Calculated properties

When H on As's site in Al8SbAs7 (space group F-43m) (an ordered alloy, on the 24g site with 4 Al neighbours at a mean 2.47 Å) is calculated with DD-RSH-CAM (remark: a charge may not be stable), the lowest thermodynamically stable charge state is -2 e.
We ran ωB97M-V//ωB97X-D3(BJ) on gaseous Pt(CO)2(NMe3) (name: dicarbonyl(trimethylamine)platinum) and found that its Pt 5d character of the orbital vacated on vertical ionization is 42 %, its N 2p character of the orbital vacated on vertical ionization is 21 %, its C 2p character of the orbital vacated on vertical ionization is 11 %, its O 2p character of the orbital vacated on vertical ionization is 10 %, its H 1s character of the orbital vacated on vertical ionization is 5 % and its root-mean-square (RMS) radius of the orbital from which the electron is removed in vertical ionization is 2.0 Å.
We ran DFT-r2SCAN on an O atom (bonded to 4 In; to 3 In without the defect; 3.99 Å from the defect) at interstitial H (charge -1; as a hydroxyl; nearest metals In at 2.5 Å, In at 2.6 Å, In at 2.8 Å, In at 3.0 Å and In at 3.3 Å) in amorphous ternary oxide containing indium and gallium in a mole ratio of 3 to 1 (remark: such values missed their lab check; a learned potential made the glass; it may ionize in a larger cell; metals trap two of the electrons, and in HSE06 such forms are almost never as stable as charge +1) and found that its ¹⁷O quadrupolar coupling constant C_Q is -2.49 MHz and its asymmetry ηQ of the quadrupole coupling tensor is 0.60.
We ran r2SCAN molecular dynamics on one impact of a neutral 15 eV Ar atom on reconstructed β-Si₃N₄(0001) surface, free of adsorbates (perpendicular incidence, aimed at a spot 0.1 Å from the uppermost Si, trajectory missing an Si 0.6 Å below the top by 0.10 Å and an N at the top by 1.66 Å, substrate temperature 0 K, depths below the highest host atom, negative above it) (remark: one trajectory, not a mean) and found that its kinetic energy (KE) of the bombarding particle after 68 fs is 2.12 eV, its kinetic energy (KE) of the bombarding particle after 87.8 fs is 2.29 eV, its kinetic energy (KE) of the bombarding particle after 106.7 fs is 2.32 eV and its kinetic energy (KE) of the bombarding particle after 125.1 fs is 2.31 eV.
We ran rev-vdW-DF2 on CH₃CHOH(ads) on Cl-precovered Ir(111) with an Cl areal density of 7.8 × 10^14 cm⁻² (cell cross-section 1.03 nm^2) (remark: the search may have missed a lower arrangement of the layer) and found that its shortest interfacial C–Ir bond, adsorbate C to surface Ir is 2.13 Å, its shortest interfacial O–Ir bond, adsorbate O to surface Ir is 2.14 Å, its longest C–H bond in the adsorbed species is 1.11 Å, its intra-adsorbate C–C bond length is 1.51 Å, its length of the C–O bond in the adsorbed state is 1.48 Å and its length of the O–H bond in the adsorbed state is 1.01 Å.
We ran rev-vdW-DF2 on SiHCl₃* → SiHCl₂* + Cl* on Br-precovered, Si-terminated tetragonal MoSi₂(112) (6.5 Br/nm²) (cell cross-section 1.24 nm^2) (remark: this method missed its lab check on clean surfaces' barriers; the surface itself rearranges; the layer rearranges into a higher form than its reference, and a lower one may exist; the layer has a lower arrangement that the search missed; the barrier may be too high, as the path starts above the reactants' lowest state; counts from the reactant's rearranged layer; the top may be too high, as its layer is in a higher form than the reactant's) and found that its reverse barrier referenced to the products adsorbed separately is 2.06 eV.
We ran DFT-r2SCAN on an O atom (bonded to 3 Ga; 3.20 Å from the defect) at interstitial H (charge -1; as H on metal; nearest metals Ga at 1.6 Å, Zn at 1.9 Å, Ga at 3.0 Å, Ga at 3.3 Å and Ga at 3.6 Å) in amorphous Ga-Zn oxide (Ga:Zn = 2:1) (remark: not checked against measurements; a learned potential made the glass; usually not the lowest form at this charge; includes a lasting rearrangement of the glass; without the cell's charged background, about 0.2 eV higher per unit of positive charge; with the core hole its sign may differ) and found that its initial-state ΔBE(O 1s) vs. the O mean in the defect-free film is 0.54 eV and its initial-state O 1s core-level shift (CLS) from the same atom's binding energy in the pristine structure is 0.24 eV.
When an O atom (bonded to 3 In at 2.04 to 2.09 Å) (the higher in coupling of 2 such) in amorphous ternary oxide containing indium and zinc in a mole ratio of 2 to 1 (pristine structure from quench run 3) is calculated with LAK on r2SCAN geometries (remark: such values missed their lab check; a learned potential made the glass), the ¹⁷O quadrupolar coupling constant C_Q is 5.74 MHz.
We ran ωB97M-V/C-PCM//B3LYP-D4 on the aqueous-phase reaction of F⁻ with SiF₃-SiH₂F (Si cluster model) that breaks the Si-Si bond (3 additional explicit H₂O, etchant at 1 mol L⁻¹, alternative pathway (associative) rather than the lowest found) (remark: this method missed its lab check; rough, as a constrained structure stands in for a saddle) and found that its Gibbs free energy barrier at 25 °C (largest rise from the reactants or any preceding minimum) is 79.6 kJ mol⁻¹.
When Mg on Ti's site next to a vacancy of O in tetragonal SrTiO3 (space group I4/mcm) (charge +1, spin 1/2, on the O site with 4 Sr and 2 Ti at a mean 2.49 Å, about C1 symmetry, nucleus: Mg with 5 O at 1.94 to 2.01 Å, part of the defect, 4.21 Å from the atom with the most spin) is calculated with DFT-HSE06 (remark: this charge is never the stable one; some of the distortion may be the host's own; the isotropic part lacks core polarization), the ²⁵Mg isotropic hyperfine coupling constant is -0.01 MHz and the ²⁵Mg axial hyperfine parameter b (A∥ = a + 2b) is -0.05 MHz.
We ran r2SCAN with HSE06 band edges + a polaron self-interaction correction on a Be substitutional on Si in hafnon (hafnium orthosilicate) (at the chemical-potential limit giving the lowest formation energy, Δμ(Be) = -4.85 eV, Δμ(Si) = -7.1 eV (elemental references)) (remark: not checked against measurements) and found that its formation energy at the VBM for charge state -1 is 5.11 eV.
When interstitial Li in carbon (C) (space group Fd3̄m) (neutral charge state, 1 unpaired electron, defect concentration 1 × 10²⁰ cm⁻³, T = 300 K, RTA) is calculated with r2SCAN + T-matrix and Boltzmann transport (remark: this method missed its lab check; leaves out scattering by the defect's spin or reorientation), the phonon frequency at 50% cumulative lattice thermal conductivity is 7.3 THz and the phonon mean-free-path threshold below which 50% of heat conduction occurs is 1300 nm.
When the reaction CHCHCHCHCHCH* + O* → CHCHCHCCHCH* + OH* on Rh(100) is calculated with harmonic transition-state theory on RPBE//rev-vdW-DF2, the log10 of the forward rate constant in site⁻¹ s⁻¹ at 200 °C and unit coverages is -3.7, the log10 of the forward rate constant in site⁻¹ s⁻¹ at 300 °C and unit coverages is -0.9, the log10 of the forward rate constant in site⁻¹ s⁻¹ at 400 °C and unit coverages is 1.1 and the log10 of the reverse reaction rate per site in s⁻¹ at unit coverages and 300 °C is -2.2.
We ran r2SCAN molecular dynamics on the recoil ejection of Hf from the surface of F-modified hydroxylated m-HfO₂(1̄11) (2.3 terminal + 2.3 bridging OH/nm², 4.6 OH/nm² replaced by F) (Hf kicked along the outward surface normal with 22.85 eV, bonded by 5 Hf-O and 2 Hf-F bonds, 1.19 Å beneath the topmost atom, 1.31 nm² supercell, T = 0 K, single trajectory) and found that its ΔE_pot(t = 134.2 fs) is 13.13 eV, its ΔE_pot(t = 172.46 fs) is 15.09 eV, its ΔE_pot(t = 203.73 fs) is 15.26 eV and its ΔE_pot(t = 240.24 fs) is 16.55 eV.
When the decomposition of surface-bound SiCl₄ to surface-bound SiCl₃ and Cl on Si-terminated IrSi(011) (b < a < c) bearing an P precoverage of 10.2 per nm² (cell cross-section 1.57 nm^2) is calculated with harmonic transition-state theory on RPBE//rev-vdW-DF2 (remark: DFT didn't follow the whole path), the base-10 logarithm of the reactive sticking coefficient at 300 °C is -15.9.
When 4H-SiC(112̄0), clean before adsorbing 18.6 H nm⁻² (1.07 nm^2 surface supercell) is calculated with r2SCAN+rVV10 (remark: a rebuilt layer, which a real surface needn't reach), the pre-modification mean Bader charge of surface C that becomes bonded to 1 added H is -2.78 e, the post-modification mean Bader charge of surface C bound to 1 added H is -2.21 e, the average initial length of the C–Si back bonds left unbroken by the modification, for surface C atoms that bond to 1 added H is 1.808 Å and the mean d(C–Si) of intact back bonds, post-modification, surface C with 1 added H is 1.866 Å.
When the band of the skeletal bend at CH bonded to two C and Hf (mixed with the bend of CH bonded to two C and Hf; skeletal bend at Hf bonded to 10 C, Cl and O; the higher in wavenumber of 2 such; 4 modes per cell) at the reacting site after the step O-H* + HfCp2Cl2 → O-Hf(C5H5)2Cl* + HCl on α-cristobalite SiO2(101) with 4.9 single silanols per nm² (1.6 nm² cell) is calculated with DFT-PBEsol (remark: not checked against measurements; the product may have lower forms), the infrared intensity I⊥ (per cell, field perpendicular to the surface plane) is 1.6 km/mol.
We ran ωB97M-V//ωB97X-D3(BJ) on the gas-phase dissociation Y(NEtMe)2(OH) → Y(NEtMe)(OH) + NEtMe (remark: not checked against measurements) and found that its BDE at 0 K is 3.53 eV.
We ran ωB97M-V//ωB97X-D3(BJ) on gaseous Rh(GeH2Cl)Cl2 and found that its GS spin multiplicity is 3.
We ran HSE06 ΔSCF on r2SCAN geometries on Nb on Zr's site next to Si on Zr's site in monoclinic ZrO2 (space group P21/c) (charge +1, atom: O with 1 Si at 1.69 Å and 3 Zr at 2.41 to 2.84 Å, 1.7 Å from the defect) (remark: such values missed their lab check) and found that its O 1s binding energy shift with respect to the corresponding site in the pristine bulk is 0.53 eV and its O 1s BE shift referenced to the mean over O sites in the pristine host is 0.78 eV.
We ran LAK on r2SCAN geometries on an O atom (neighbours Ga at 1.85 Å (which has 4 O), Ga at 1.90 Å (3 O), Zn at 1.91 Å (3 O); 2.63 Å from the defect) at an O vacancy with one H 3.4 Å away (charge 0; as H on metal; the missing O was bonded to 1 Ga and 3 Zn; the metals nearest to the vacant site are Zn at 1.7 Å, Ga at 1.8 Å, Zn at 2.0 Å, In at 3.2 Å and Ga at 3.5 Å) in amorphous In-Ga-Zn oxide (In:Ga:Zn = 3:2:1) (remark: a learned potential made the glass; this form is never the stable one in HSE06) and found that its s contribution to the local spin moment in the PAW sphere is 0.005 electrons and its p-orbital spin population in the atom's PAW sphere is 0.061 electrons.
We ran DFT-HSE06 on the Ni adatom at the Se surface of suspended single-layer Janus 2H-WSSe (remark: such sites, shapes and spins missed their lab check) and found that its net spin magnetic moment (q = +1) is 1 Bohr magnetons, its nearest-neighbor distance of the Ni atom (to Se) in the +1 charge state is 2.34 Å, its out-of-plane height of Ni above the monolayer's outer atomic plane in the +1 charge state is 1.30 Å, its Bader charge of the Ni atom in charge state +1 is 0.53 e, its net spin magnetic moment (q = 0) is 0.0 Bohr magnetons and its nearest-neighbor distance of the Ni atom (to Se) in the 0 charge state is 2.20 Å.
When gaseous NiMe2(tmeda) (name: dimethyl(tetramethylethylenediamine)nickel) is calculated with ωB97X-D3(BJ), the vibrational zero-point energy is 8.210 eV.
We ran harmonic transition-state theory on rev-vdW-DF2 on the reaction Ru(cymene)(chd)* → Ru(cymene)* + chd* on Ru(10-11) (chd: 1,3-cyclohexadiene, cymene: p-cymene) (remark: this method missed its lab check on barriers; the path may rise further; only an estimate, as no saddle converged) and found that its log10(kf/s⁻¹) at 200 °C is 0.3, its log10(kf/s⁻¹) at 300 °C is 2.5, its log10(kf/s⁻¹) at 400 °C is 4.1, its log10 of the reverse reaction rate per site in s⁻¹ at unit coverages and 300 °C is -26.3 and its base-10 logarithm of the reactive sticking coefficient at 300 °C is 0.0.